Simulation summary

compound, space group, system, functional, remark, result, measured
RbTlTe, Pnma, "(010) surface, 7.7 Å film", HSE06@PBE, -, E_vac − E_CBM 2.6 eV, -
Bi₂KLiO₆, "R32, #155", -, vdW-DF, doubtful: the cell and its end members may not have kept one structure, enthalpy of mixing ΔH_mix from the R3̄c end members LiBiO₃ and KBiO₃ 68.55 meV atom⁻¹, -
1T-iridium ditelluride, -, "antimony substitutional on tellurium (Sb_Te), 1/18 substitution", PBE+D3(BJ), -, energy of substitution 0.4 eV, -
lithium aluminum disulfide (LiAlS₂), "P3m1, #156", "neutral aluminum-site vacancy (V_Al), supercell of 36 atoms", B3LYP, -, computed max. energy gap near EF 1.796 eV; computed energy gap between occupied and unoccupied states 1.012 eV, -
Al₂AsSb (112̄0), "R3m, #160", film thickness 8.5 Å, DFT (PBE), -, E_vac − E_VBM 5.1 eV, -
Al₄Co₃Ru, "P4/mmm, #123", -, DFT (PBE), -, "near-Fermi-level density of states (DOS, window half-width ≈ 0.2 eV) 0.378 states/eV per atom", -
NbSi₄W (010), "Cmmm, #65", film thickness 4.0 Å, DFT (PBE), -, WF 4.4 eV, -
nickel monosilicide (NiSi), "Pmmn, #59", -, PET-OMat-S (machine-learned potential), -, E_f -0.5 eV atom⁻¹, NiSi (Pnma): formation enthalpy = -20.5 kcal/mol (298 K)
MoP, P3m1, "neutral Mo vacancy, under +2.4% of biaxial strain in the (0001) plane, 36-atom cell", DFT (PBEsol), -, "near-Fermi-level density of states (DOS, window half-width ≈ 0.4 eV) 0.439 states/eV per atom", -
RbZn4As3, P4/mmm, "Sr substituting for Rb, 1 in 4", r2SCAN meta-GGA, doubtful: it includes the strain energy of another functional's geometry, energy of substitution -0.2 eV, -
Bi₂Li₃Y, "P3̄m1, #164", -, PET-OMAD-S (machine-learned potential), -, E_f -0.7 eV atom⁻¹, -
CoNiSi₂Zr (100), "I4̄m2, #119", film thickness 7.4 Å, DFT (PBEsol), -, "near-Fermi-level density of states (DOS, window half-width ≈ 0.2 eV) 0.833 states/eV per atom; largest on-site spin moment 0.000 μB", -
AlSc, "R3̄m, #166", at a (111) biaxial strain of +4.5%, r2SCAN meta-GGA, -, "near-Fermi-level density of states (DOS, window half-width ≈ 0.4 eV) 0.521 states/eV per atom", -
NiPd₂RuSi₈, "Cm, #8", -, DFT (PBEsol), -, E_f -0.4 eV atom⁻¹, -
magnesium chromite (MgCr₂O₄), "I4₁/amd, #141", "zinc substitutional on magnesium (Zn_Mg), 1/4 substitution", DFT (PBEsol), -, unit cell dimension a 5.917 Å; c 8.123 Å; mean dopant-site bond length (CN = 4) 1.953 Å; atomic volume change ΔΩ/Ω0 -0.169 %, -
Al₂NP, "P3m1, #156", "neutral phosphorus-site vacancy (V_P), (0001) biaxial strain ε = -2% (indexed on the ordered crystal's axes), 36 atoms per cell, elemental reference states", PBE+D3, doubtful: it includes the strain energy of another functional's geometry, E_f 0.9 eV, -